Computed values

Task: estimate the ωB97M-V//ωB97X-D3(BJ) result for the gas-phase oxidative addition Mo(CH2CHCHCH2)2 + SiH2Cl2 → Mo(CH2CHCHCH2)2(SiH2Cl)Cl (remark: this method missed its lab check on activation energies).
Answer: TS enthalpy at 298 K relative to separated reactants (singlet pathway, step 2 of 2) -100.5 kJ/mol

Q: What does rev-vdW-DF2 give for the band of the C-C stretch of CH3 bonded to C (mixed with the rock of CH3 bonded to C; the highest in wavenumber of 3 such; one mode per cell) at the reacting site after the step Si-H* + Hf(NEtMe)4 → Si-Hf(NEtMe)3* + HNEtMe on H-saturated Si(100)-2×1 (two H per dimer, one on each Si) (lateral cell size 1.2 nm²) (remark: the product may have lower forms)?
A: The average interatomic distance in the bonds that stretch is 1.531 Å.

Q: What does r2SCAN+rVV10 give for the etch step Cl2(g) → Cl (on a further Ge) + Cl (on a further Ge), with the surface's Ge-Ge and Ge-Ge parted, and Ge-H formed (the first reaction of Cl2 near the Ge-Ge back bond of (*Ge)GeCl3; once the site has reacted with 2 HCl) on Ge(111), with one H on each top Ge atom (1.25 nm² cell) (remark: so low a frequency is only rough)?
A: The lower bound on the imaginary frequency of the transition state is 100 cm-1.

Task: estimate the LAK on r2SCAN geometries result for an In atom (bonded to 5 O; 2.18 Å from the defect) at an O vacancy (charge +2; the missing O was bonded to 2 In and 2 Zn; nearest metals In at 2.2 Å, Zn at 2.5 Å, Zn at 2.5 Å, Zn at 2.9 Å and Zn at 3.2 Å) in amorphous In-Ga-Zn oxide (In:Ga:Zn = 5:1:6) (remark: such values missed their lab check, which had only other elements; a learned potential made the glass; includes a lasting rearrangement of the glass).
Answer: ¹¹⁵In quadrupole coupling C_Q (eQV_zz/h) 225 MHz